According to DFT-PBEsol, BaSrBi4S12 (C2/m) has a ΔH_mix relative to BaBi2S6 (P-31m) and SrBi2S6 (P-31m) of 2.490 meV atom⁻¹.